DFT results

At the PBE level, a neutral Ni-site vacancy in Cu2 Ni1 (space group I4/mmm) (supercell size: 27 atoms) (remark: doubtful) shows a density of states within about 0.4 eV of the Fermi level of 0.757 states/eV per atom, a spin polarisation near the Fermi level of -10.70 %, a net spin moment of the cell of 0.884 μB and a largest spin moment on one atom of 0.136 μB.

At the PBE+D3(BJ) level, a substitutional Ge impurity at the Si site (8-fold site) in La1 Mg4 Si3 (space group P4/mmm) (1 out of 12) shows a density of states within about 0.4 eV of the Fermi level of 0.282 states/eV per atom.

According to PBE, the (10-10) surface of WN (tungsten mononitride) (space group P6₃mc) (5.0 Å thick film) (remark: doubtful) has a density of states within about 0.4 eV of the Fermi level of 0.813 states/eV per atom.

According to optB88-vdW, Mo2 N4 Ta1 W1 (space group P-6m2) has a density of states within about 0.4 eV of the Fermi level of 0.341 states/eV per atom.

At the PBEsol level, a substitutional Pb impurity at the Al site in Al3 Co1 (space group Pm-3m) (1 out of 24) shows a density of states within about 0.4 eV of the Fermi level of 0.462 states/eV per atom.

According to GFN1-xTB (tight binding), a neutral C-site vacancy in C1 Ge3 Si2 (space group P3m1) (supercell size: 24 atoms) has a density of states within about 0.4 eV of the Fermi level of 0.254 states/eV per atom.

At the r2SCAN+D3(BJ) level, neutral S on the Mo site (site 1 of 2) in Mo2 Re1 S8 W1 (space group Pmm2) (supercell size: 24 atoms) (remark: doubtful: the average over energy may be far from the value at the Fermi level itself, and can even change the other way) shows a density of states within about 0.4 eV of the Fermi level of 0.134 states/eV per atom.

According to optB88-vdW, a substitutional Sc impurity at the Nb site in Nb1 S4 W1 (space group P-6m2) (Sc doping level: 25%) (remark: doubtful: the average over energy may be far from the value at the Fermi level itself, and can even change the other way) has a density of states within about 0.4 eV of the Fermi level of 0.281 states/eV per atom.

At the r2SCAN level, Hf substituting for Ti in C54 TiSi2 (space group Fddd) (1 in 12) shows a density of states within about 0.4 eV of the Fermi level of 0.338 states/eV per atom.

According to PBE, a substitutional Cu impurity at the Au site in CsCl-type MgAu (1 out of 16) has a density of states within about 0.4 eV of the Fermi level of 0.290 states/eV per atom.

According to PBEsol, C1 Ge1 Si2 (space group P3m1) (at a (0001) biaxial strain of +2%, indices referred to the ordered structure's axes) has a density of states within about 0.4 eV of the Fermi level of 0.138 states/eV per atom.

At the r2SCAN level, N3 Nb1 Ta2 (space group P-6) (remark: doubtful) shows a density of states within about 0.4 eV of the Fermi level of 0.108 states/eV per atom.

At the AM05 level, Al3GaTe2Se2 (space group C2) shows a density of states within about 0.4 eV of the Fermi level of 0.102 states/eV per atom.

At the PBE level, a neutral B interstitial defect in FeB-type titanium monosilicide (space group Pnma) (supercell size: 32 atoms) shows a density of states within about 0.4 eV of the Fermi level of 0.440 states/eV per atom.

According to PBE, neutral Ti on the Ir site in Ir1 O4 Ti1 (space group Cmmm) (supercell size: 24 atoms) has a density of states within about 0.4 eV of the Fermi level of 0.335 states/eV per atom.

According to PBE+D3(BJ), P substituting for S (site 1 of 3) in Ta2PdS6 (space group C2/m) (1 in 18) has a density of states within about 0.4 eV of the Fermi level of 0.224 states/eV per atom.